Computed values

crystal & case & theory & Wiberg bond order of the Cd–O bond to the ligand's sulfuryl group & minimum cadmium–water Wiberg bond index & largest Cd–water Wiberg bond order \\
\hline
[Cd(HSO₄)(H₂O)₅]+ in aqueous media & octahedral, singlet, ligand bound by 1 sulfuryl O, protonated at sulfuryl O; ligand, in any protonation state: sulfate & ωB97M-V/SMD//B3LYP-D4 with no outer waters & 0.10 & 0.09 & 0.12 \\